DFT results

rhombohedral lanthanum gallium oxide (#167), Mo substitutional on Ga, 1 of 8 replaced by r²SCAN (remark: doubtful) → highest spin magnetic moment among all atomic sites 1.776 Bohr magnetons
TiNi2Si6 (#164) by SOGGA → electronic density of states near the Fermi level (within about 0.4 eV) 0.370 states/eV per atom
A15 V3Co by WC (remark: doubtful: the average over energy may be far from the value at the Fermi level itself, and can even change the other way) → electronic density of states near the Fermi level (within about 0.4 eV) 1.054 states/eV per atom
ordered AlP0.5Sb0.5 (#122), (110) surface plane, 8.2-Å-thick slab by GGA-PBEsol → electron affinity 4.38 eV
strontium hafnium oxide (SrHfO3) (#148), neutral Sr vacancy defect, 30 atoms per supercell by PBE0 → calculated largest gap near EF 5.075 eV, calculated highest occupied to lowest unoccupied eigenvalue gap 0.000 eV, net magnetic moment of the simulation cell (spin only) 2 Bohr magnetons, highest spin magnetic moment among all atomic sites 0.329 Bohr magnetons [experimental value: undoped SrHfO3 (cubic perovskite, Pm-3m): band gap = 6.1 eV]
Ti5MnPt6 (Immm) by SevenNet-0 (machine-learned potential) → lowest optical phonon frequency at Γ (imaginary shown as negative) 32.81 cm⁻¹
ZnGaNO (#26), (010) surface plane, 16.7-Å-thick slab by DFT-LDA → calculated direct gap Eg,dir 1.324 eV
BeCuGaSe3 (#8) by PET-OMAD-S+D3(BJ) (machine-learned potential) (remark: without LO-TO splitting) → maximum zone-center phonon frequency (no LO-TO splitting) 538 cm⁻¹